Relaxed structures from a DFT study of the aqueous cleavage of the Al-As bond of Al(OH)2(H2O)-AsH2 (a cluster model of AlAs) by HF; 3 further explicit waters

They can include metastable forms and fragments. Learned potentials proposed many of the starting structures.

The reactants' complex (1 Al, 1 As, 1 F, 13 H and 6 O atoms, singlet), relaxed in B3LYP-D4 in a continuum of water:
22
pbc="F F F"
O 1.446 1.5 -1.15
Al 0.753 -0.056 -0.606
O 0.49 -1.19 -1.92
O -0.904 0.523 -0.052
As 1.859 -1.222 1.242
F 1.049 3.579 -0.068
O -1.187 -3.15 -1.074
O -2.511 -1.423 0.542
O -0.956 2.634 1.477
H 2.352 1.484 -1.494
H 0.175 -0.847 -2.769
H -1.57 -0.194 0.229
H -2.07 -2.142 0.013
H 2.001 0.045 2.084
H 3.262 -1.082 0.654
H 1.238 2.657 -0.554
H -0.535 -2.485 -1.423
H -0.651 -3.803 -0.598
H -2.418 -1.693 1.469
H -0.966 1.306 0.588
H -0.216 3.109 1.034
H -0.641 2.452 2.376

The products' complex (1 Al, 1 As, 1 F, 13 H and 6 O atoms, singlet), relaxed in B3LYP-D4 in a continuum of water:
22
pbc="F F F"
O -1.556 -0.598 -0.774
Al -0.31 0.233 -1.668
O 0.674 1.086 -0.371
O 0.753 -0.866 -2.51
As -1.455 2.822 1.546
F -0.885 1.496 -2.652
O 1.68 -0.612 1.215
O 2.289 -2.341 -0.816
O -0.912 -1.279 1.772
H -2.152 -1.202 -1.237
H 1.149 0.443 0.301
H 0.168 1.734 0.177
H 1.287 -0.52 -3.239
H -1.511 4.261 2.037
H -1.776 2.221 2.905
H 3.209 -2.308 -1.119
H 1.772 -1.829 -1.494
H 1.987 -1.291 0.562
H 0.809 -0.953 1.542
H -2.899 2.804 1.068
H -1.115 -2.216 1.911
H -1.207 -1.082 0.844

An intermediate (1 Al, 1 As, 1 F, 13 H and 6 O atoms, singlet), relaxed in B3LYP-D4 in a continuum of water:
22
pbc="F F F"
O 0.197 -0.414 1.328
Al -0.208 -1.537 -0.071
O -0.73 -0.421 -1.344
O 2.183 1.171 0.803
As 1.691 -2.939 -0.706
F -1.538 -2.437 0.522
O -1.729 1.147 2.081
O 1.165 1.526 -1.683
O -2.509 1.453 -0.489
H -0.555 0.175 1.684
H -0.967 -0.803 -2.202
H 3.029 0.699 0.764
H 1.008 0.185 1.191
H 2.671 -1.768 -0.652
H 1.997 -3.363 0.729
H -2.137 1.299 1.186
H 1.932 1.344 -0.144
H -2.408 0.695 2.605
H 1.747 1.259 -2.411
H 0.476 0.815 -1.629
H -1.908 0.756 -0.862
H -3.407 1.158 -0.703

An intermediate (1 Al, 1 As, 1 F, 13 H and 6 O atoms, singlet), relaxed in B3LYP-D4 in a continuum of water:
22
pbc="F F F"
O -0.543 1.809 -1.291
Al -0.7 0.73 0.071
O -2.005 1.041 1.156
O -0.627 -0.947 -0.488
As 1.475 0.992 1.348
F -1.415 -2.698 0.871
O -2.559 -1.19 2.799
O 1.681 1.175 -2.718
O 1.549 -1.452 -1.99
H -0.616 2.762 -1.135
H -2.251 0.324 1.779
H 0.168 -1.214 -1.026
H -1.032 -1.887 0.221
H 2.737 0.732 0.575
H 1.779 2.339 1.938
H 1.687 0.106 2.543
H -3.503 -1.404 2.857
H -2.194 -1.824 2.139
H 1.501 1.309 -3.66
H 0.857 1.472 -2.248
H 1.685 -0.518 -2.295
H 2.325 -1.657 -1.447

An intermediate (1 Al, 1 As, 1 F, 13 H and 6 O atoms, singlet), relaxed in B3LYP-D4 in a continuum of water:
22
pbc="F F F"
O 0.611 2.167 -0.923
Al -0.464 0.868 -0.461
O -1.62 0.986 0.857
O -0.044 -0.796 -1.004
As 1.453 0.382 1.578
F -0.295 -2.711 0.439
O -1.699 -1.257 2.447
O -1.778 1.211 -1.88
O 2.725 -1.045 -1.448
H 0.3 2.783 -1.6
H -2.516 1.275 0.635
H 1.764 -0.935 -1.274
H -0.181 -1.892 -0.17
H 2.896 0.766 1.323
H 1.321 1.087 2.912
H 1.737 -0.995 2.135
H -1.698 -0.427 1.91
H -1.224 -1.887 1.875
H -2.565 0.641 -1.938
H -1.46 1.339 -2.79
H 3.151 -0.511 -0.761
H -0.415 -1.049 -1.864

An intermediate (1 Al, 1 As, 1 F, 13 H and 6 O atoms, singlet), relaxed in B3LYP-D4 in a continuum of water:
22
pbc="F F F"
O 0.286 -0.347 1.121
Al 0.93 0.677 -0.272
O -0.3 1.272 -1.371
O 2.639 0.642 -0.61
As 0.972 -1.791 -1.754
F -0.772 1.394 2.55
O -2.492 1.63 0.392
O 0.873 2.199 0.896
O -1.135 -2.54 0.841
H -0.203 0.22 1.82
H -0.512 0.752 -2.157
H 3.17 1.328 -0.18
H -1.799 1.515 -0.297
H 1.655 -1.795 -3.106
H -0.294 -2.495 -2.201
H -1.356 -2.71 -0.089
H -0.246 -1.189 0.972
H -1.986 1.566 1.23
H 0.191 2.063 1.651
H 0.703 3.062 0.486
H -1.993 -2.434 1.284
H 1.668 -3.018 -1.205

An intermediate (1 Al, 1 As, 1 F, 13 H and 6 O atoms, singlet), relaxed in B3LYP-D4 in a continuum of water:
22
pbc="F F F"
O 1.784 1.186 -0.375
Al 1.255 -0.406 0.219
O -0.292 0.458 1.029
O 1.584 -1.113 1.821
As -0.539 -1.613 -1.312
F 2.423 -1.371 -0.686
O -2.061 1.531 -0.617
O -0.789 -1.33 3.023
O 0.065 2.463 -1.994
H 2.6 1.142 -0.892
H -1.013 0.837 0.441
H -0.719 -0.076 1.743
H 2.283 -1.78 1.836
H -0.837 -0.978 -2.648
H -1.956 -1.798 -0.83
H -0.784 -0.948 3.913
H -2.483 0.836 -1.146
H -1.368 1.925 -1.212
H 0.167 -1.394 2.756
H -0.259 -3.016 -1.787
H 0.734 2.029 -1.391
H 0.206 3.416 -1.892
